Simulation summary

amorphous In-Ga oxide (In:Ga = 3:1), O atom (bonded to 2 In and 1 Ga; 2.36 Å from the defect) at an O vacancy (charge +2; the missing O was bonded to 3 In and 1 Ga; nearest metals In at 2.1 Å, Ga at 2.4 Å, In at 2.5 Å, In at 2.7 Å and Ga at 3.3 Å) by r2SCAN meta-GGA (remark: not checked against measurements; a learned potential made the glass; without the cell's charged background, about 0.2 eV higher per unit of positive charge; with the core hole its sign may differ) → initial-state O 1s core-level shift (CLS) from the mean O binding energy in the defect-free film 0.25 eV, initial-state contribution to the O 1s binding energy shift, referenced to the same atom with no defect present 0.20 eV
amorphous In-Ga oxide (In:Ga = 1:2), O atom (bonded to 1 In and 2 Ga; 3.92 Å from the defect) at an O vacancy holding one H (charge -1; as H on metal; the missing O was bonded to 2 In and 1 Ga; nearest metals In at 1.9 Å, In at 1.9 Å, Ga at 1.9 Å, In at 3.3 Å and Ga at 3.5 Å) by r2SCAN meta-GGA (remark: not checked against measurements; a learned potential made the glass; metals trap two of the electrons, and in HSE06 such forms are almost never as stable as charge +1; without the cell's charged background, about 0.2 eV higher per unit of positive charge; with the core hole its sign may differ) → initial-state O 1s core-level shift (CLS) from the mean O binding energy in the defect-free film -0.49 eV, initial-state contribution to the O 1s binding energy shift, referenced to the same atom with no defect present -0.29 eV
a-In–Ga–Zn–O with cation ratio In:Ga:Zn = 3:2:1, O atom (bonded to 1 In, 1 Ga and 1 Zn; 3.19 Å from the defect) at an O vacancy (charge +2; the missing O was bonded to 1 In, 1 Ga and 2 Zn; nearest metals In at 2.2 Å, Zn at 2.3 Å, Ga at 2.5 Å, Zn at 2.6 Å and In at 3.6 Å) by r2SCAN meta-GGA (remark: not checked against measurements; a learned potential made the glass; includes a lasting rearrangement of the glass; without the cell's charged background, about 0.2 eV higher per unit of positive charge; with the core hole its sign may differ) → initial-state O 1s core-level shift (CLS) from the mean O binding energy in the defect-free film -0.19 eV, initial-state contribution to the O 1s binding energy shift, referenced to the same atom with no defect present 0.01 eV
a-In–Ga–Zn–O with cation ratio In:Ga:Zn = 1:1:2, O atom (bonded to 1 In and 3 Zn; 2.73 Å from the defect) at an O vacancy holding one H (charge -1; as H on metal; the missing O was bonded to 1 Ga and 2 Zn; nearest metals Zn at 1.6 Å, Ga at 1.7 Å, Zn at 2.1 Å, Zn at 3.2 Å and Ga at 3.3 Å) by r2SCAN meta-GGA (remark: not checked against measurements; a learned potential made the glass; it may ionize in a larger cell; metals trap two of the electrons, and in HSE06 such forms are almost never as stable as charge +1; without the cell's charged background, about 0.2 eV higher per unit of positive charge; with the core hole its sign may differ) → initial-state O 1s core-level shift (CLS) from the mean O binding energy in the defect-free film 0.00 eV, initial-state contribution to the O 1s binding energy shift, referenced to the same atom with no defect present 0.08 eV
amorphous Ga-Zn oxide (Ga:Zn = 5:1), O atom (bonded to 2 Ga and 1 Zn; 2.65 Å from the defect) at interstitial H (charge -1; as a hydroxyl; nearest metals Zn at 2.5 Å, Ga at 2.5 Å, Zn at 2.6 Å, Ga at 2.8 Å and Ga at 3.0 Å) by r2SCAN meta-GGA (remark: not checked against measurements; a learned potential made the glass; metals trap two of the electrons; without the cell's charged background, about 0.2 eV higher per unit of positive charge; with the core hole its sign may differ) → initial-state O 1s core-level shift (CLS) from the mean O binding energy in the defect-free film 0.19 eV, initial-state contribution to the O 1s binding energy shift, referenced to the same atom with no defect present -0.19 eV
amorphous ternary oxide containing gallium and zinc in a mole ratio of 2 to 1, O atom (bonded to 2 Ga and 1 Zn; 2.87 Å from the defect) at interstitial H (charge -1; as H on metal; nearest metals Ga at 1.5 Å, Ga at 3.3 Å, Zn at 3.3 Å, Ga at 3.3 Å and Ga at 3.4 Å) by r2SCAN meta-GGA (remark: not checked against measurements; a learned potential made the glass; usually not the lowest form at this charge; includes a lasting rearrangement of the glass; without the cell's charged background, about 0.2 eV higher per unit of positive charge; with the core hole its sign may differ) → initial-state O 1s core-level shift (CLS) from the mean O binding energy in the defect-free film -0.33 eV, initial-state contribution to the O 1s binding energy shift, referenced to the same atom with no defect present -0.35 eV
amorphous In-Ga-Zn oxide (In:Ga:Zn = 2:1:2), O atom (bonded to 2 In and 1 Ga; 3.74 Å from the defect) at an O vacancy (charge +2; the missing O was bonded to 3 In and 1 Zn; nearest metals Zn at 2.0 Å, In at 2.2 Å, In at 2.6 Å, Zn at 2.8 Å and In at 3.2 Å) by r2SCAN meta-GGA (remark: not checked against measurements; a learned potential made the glass; without the cell's charged background, about 0.2 eV higher per unit of positive charge; with the core hole its sign may differ) → initial-state O 1s core-level shift (CLS) from the mean O binding energy in the defect-free film -0.16 eV, initial-state contribution to the O 1s binding energy shift, referenced to the same atom with no defect present 0.01 eV
amorphous ternary oxide containing indium and zinc in a mole ratio of 2 to 1, O atom (bonded to 2 In and 1 Zn; to 2 In and 2 Zn without the defect; 3.00 Å from the defect) at interstitial H (charge -1; as H on metal; nearest metals Zn at 1.7 Å, In at 1.9 Å, Zn at 2.8 Å, Zn at 3.0 Å and Zn at 3.4 Å) by r2SCAN meta-GGA (remark: not checked against measurements; a learned potential made the glass; usually not the lowest form at this charge; includes a lasting rearrangement of the glass; without the cell's charged background, about 0.2 eV higher per unit of positive charge; with the core hole its sign may differ) → initial-state O 1s core-level shift (CLS) from the mean O binding energy in the defect-free film -0.28 eV, initial-state contribution to the O 1s binding energy shift, referenced to the same atom with no defect present -0.42 eV
amorphous ternary oxide containing indium and gallium in a mole ratio of 1 to 5, O atom (bonded to 1 In and 3 Ga; 3.75 Å from the defect) at an O vacancy holding one H (charge +1; as H on metal; the missing O was bonded to 1 In and 2 Ga; nearest metals Ga at 2.0 Å, In at 2.1 Å, Ga at 3.0 Å, Ga at 3.1 Å and Ga at 3.6 Å) by r2SCAN meta-GGA (remark: not checked against measurements; a learned potential made the glass; without the cell's charged background, about 0.2 eV higher per unit of positive charge; with the core hole its sign may differ) → initial-state O 1s core-level shift (CLS) from the mean O binding energy in the defect-free film -0.19 eV, initial-state contribution to the O 1s binding energy shift, referenced to the same atom with no defect present -0.01 eV
a-In–Ga–Zn–O with cation ratio In:Ga:Zn = 1:3:6, O atom (bonded to 3 Zn; 3.11 Å from the defect) at an O vacancy holding one H (charge -1; as H on metal; the missing O was bonded to 2 Ga and 1 Zn; nearest metals Ga at 1.7 Å, Zn at 1.9 Å, Ga at 2.5 Å, Zn at 3.2 Å and Ga at 3.3 Å) by r2SCAN meta-GGA (remark: not checked against measurements; a learned potential made the glass; it may ionize in a larger cell; metals trap two of the electrons, and in HSE06 such forms are almost never as stable as charge +1; without the cell's charged background, about 0.2 eV higher per unit of positive charge; with the core hole its sign may differ) → initial-state O 1s core-level shift (CLS) from the mean O binding energy in the defect-free film -0.68 eV, initial-state contribution to the O 1s binding energy shift, referenced to the same atom with no defect present -0.03 eV
a-In–Ga–Zn–O with cation ratio In:Ga:Zn = 2:1:3, O atom (bonded to 1 In, 1 Ga and 2 Zn; 3.55 Å from the defect) at an O vacancy (charge 0; the missing O was bonded to 1 In and 3 Zn; nearest metals In at 1.4 Å, Zn at 1.9 Å, Zn at 2.0 Å, Zn at 2.2 Å and Zn at 3.2 Å) by r2SCAN meta-GGA (remark: not checked against measurements; a learned potential made the glass; with the core hole its sign may differ) → initial-state O 1s core-level shift (CLS) from the mean O binding energy in the defect-free film -0.70 eV, initial-state contribution to the O 1s binding energy shift, referenced to the same atom with no defect present -0.02 eV
a-In–Ga–Zn–O with cation ratio In:Ga:Zn = 4:1:1, O atom (bonded to 3 In and 1 Ga; 2.46 Å from the defect) at an O vacancy with one H 3.7 Å away (charge -1; as H on metal; the missing O was bonded to 4 In; the metals nearest to the vacant site are Ga at 1.7 Å, In at 1.7 Å, In at 1.8 Å, In at 3.2 Å and Zn at 3.6 Å) by r2SCAN meta-GGA (remark: not checked against measurements; a learned potential made the glass; it may ionize in a larger cell; metals trap two of the electrons, and in HSE06 such forms are almost never as stable as charge +1; without the cell's charged background, about 0.2 eV higher per unit of positive charge; with the core hole its sign may differ) → initial-state O 1s core-level shift (CLS) from the mean O binding energy in the defect-free film 0.07 eV, initial-state contribution to the O 1s binding energy shift, referenced to the same atom with no defect present -0.26 eV
a-In–Ga–Zn–O with cation ratio In:Ga:Zn = 1:4:1, O atom (bonded to 1 In, 1 Ga and 1 Zn; 3.41 Å from the defect) at interstitial H (charge -1; as a hydroxyl; nearest metals Zn at 2.4 Å, Ga at 2.5 Å, In at 2.6 Å, Zn at 2.7 Å and Zn at 2.7 Å) by r2SCAN meta-GGA (remark: not checked against measurements; a learned potential made the glass; it may ionize in a larger cell; metals trap two of the electrons, and in HSE06 such forms are almost never as stable as charge +1; without the cell's charged background, about 0.2 eV higher per unit of positive charge; with the core hole its sign may differ) → initial-state O 1s core-level shift (CLS) from the mean O binding energy in the defect-free film -0.48 eV, initial-state contribution to the O 1s binding energy shift, referenced to the same atom with no defect present -0.46 eV
amorphous ternary oxide containing gallium and zinc in a mole ratio of 1 to 2, O atom (bonded to 4 Zn; 2.92 Å from the defect) at an O vacancy holding one H (charge +1; as H on metal; the missing O was bonded to 1 Ga and 3 Zn; nearest metals Zn at 1.8 Å, Zn at 1.9 Å, Zn at 2.8 Å, Ga at 3.0 Å and Zn at 3.2 Å) by r2SCAN meta-GGA (remark: not checked against measurements; a learned potential made the glass; includes a lasting rearrangement of the glass; without the cell's charged background, about 0.2 eV higher per unit of positive charge; with the core hole its sign may differ) → initial-state O 1s core-level shift (CLS) from the mean O binding energy in the defect-free film 0.03 eV, initial-state contribution to the O 1s binding energy shift, referenced to the same atom with no defect present 0.03 eV
a-In–Ga–Zn–O with cation ratio In:Ga:Zn = 3:1:1, O atom (bonded to 3 In and 1 Zn; 3.12 Å from the defect) (the lower in shift of 2 such) at an O vacancy holding one H (charge -1; as H on metal; the missing O was bonded to 2 In and 2 Zn; nearest metals Zn at 1.8 Å, Zn at 1.9 Å, In at 2.1 Å, In at 2.6 Å and Zn at 3.7 Å) by r2SCAN meta-GGA (remark: not checked against measurements; a learned potential made the glass; it may ionize in a larger cell; metals trap two of the electrons, and in HSE06 such forms are almost never as stable as charge +1; without the cell's charged background, about 0.2 eV higher per unit of positive charge; with the core hole its sign may differ) → initial-state O 1s core-level shift (CLS) from the mean O binding energy in the defect-free film -0.25 eV, initial-state contribution to the O 1s binding energy shift, referenced to the same atom with no defect present -0.28 eV
amorphous ternary oxide containing indium and gallium in a mole ratio of 2 to 1, O atom (bonded to 1 In and 3 Ga; 3.66 Å from the defect) at interstitial H (charge -1; as a hydroxyl; nearest metals Ga at 2.3 Å, In at 2.4 Å, In at 2.5 Å, In at 2.7 Å and In at 2.8 Å) by r2SCAN meta-GGA (remark: not checked against measurements; a learned potential made the glass; it may ionize in a larger cell; metals trap two of the electrons, and in HSE06 such forms are almost never as stable as charge +1; without the cell's charged background, about 0.2 eV higher per unit of positive charge; with the core hole its sign may differ) → initial-state O 1s core-level shift (CLS) from the mean O binding energy in the defect-free film 0.39 eV, initial-state contribution to the O 1s binding energy shift, referenced to the same atom with no defect present 0.28 eV